[LDA] C15 TiCo2, +3.6% shear strain between [001] and [110]: calculated energy gap = 0.00 eV
[LDA] Zr3SeS5 (R3), +1% biaxial strain in the (0001) plane: atomic volume = 21.8 A^3/atom
[HSE06] BaLa2SnO6 (R3), +3% uniaxial strain along [0001], other dimensions held: calculated energy gap = 4.64 eV
[PET-OMAD-S (machine-learned potential)] Rh5Ir (P4/mmm): enthalpy of formation = -0.01 eV/atom